Computed values

When the Ag_Al defect in ordered Sc0.125Al0.875N (Cm, #8) (ordered alloy, Wyckoff position 2a, coordinated by 4 N at an average distance of 1.91 Å) is calculated with r2SCAN with HSE06 band edges (remark: less sure for a partly filled d or f shell; may be too deep; the carriers may be the host's own; a charge may not be stable; the host's gap may be too narrow), the (+/2+) level relative to the valence band maximum is 0.36 eV and the (+/2+) level's depth below the conduction band minimum is 4.98 eV.
When Al_Si-Al_Si in c-Si (M_tot = 0 μ_B at q = 0, M_tot = 1 μ_B at q = -1) is calculated with DD-r2SCAN, the (-/0) level relative to the valence band maximum is 0.40 eV and the (-/0) level's depth below the conduction band minimum is 0.75 eV.